formula & symmetry & functional & remark & hole conductivity effective mass (directional harmonic mean) [m_0] \\
\hline
Al4PAs3 & Pmm2 & DFT-PBEsol & doubtful & 0.280 \\
CaMgVI₆ & #149 & rev-vdW-DF2 & doubtful & 2.609 \\